## In8PAs7 [Pm, No. 6]
PET-OMAD-S (machine-learned potential) results
enthalpy of formation: -0.20 eV per atom

## TmNi8P2 [C2/m]
GGA-PBE results
enthalpy of formation: -0.54 eV per atom

## Co3NiGeSi3 [Pm]
r²SCAN results
remark: doubtful: it includes the strain energy of another functional's geometry
enthalpy of formation: -0.36 eV per atom

## zinc metasilicate (ZnSiO3) [Pnma, No. 62]
LDA results
remark: doubtful: it includes the strain energy of another functional's geometry
enthalpy of formation: -2.46 eV per atom
measured: ZnSiO3 (orthorhombic, Pbca): formation enthalpy = -1232 kJ/mol, or -2.554 eV/atom

## Nb4W3 [R3m, No. 160]
PET-OMat-S (machine-learned potential) results
enthalpy of formation: 0.34 eV per atom

## Al8CuRh2Ti [Cmmm, No. 65]
MACE-MPA-0 (machine-learned potential) results
enthalpy of formation: -0.36 eV per atom

## Hf2GeSiTe2 [P-4m2, No. 115]
PET-OMat-S (machine-learned potential) results
remark: doubtful: it relaxed to a cell whose proportions differ from the given one's by over 8%
enthalpy of formation: -0.70 eV per atom

## Ge5SiN8 [I-4, No. 82]
MACE-MPA-0 (machine-learned potential) results
enthalpy of formation: -0.19 eV per atom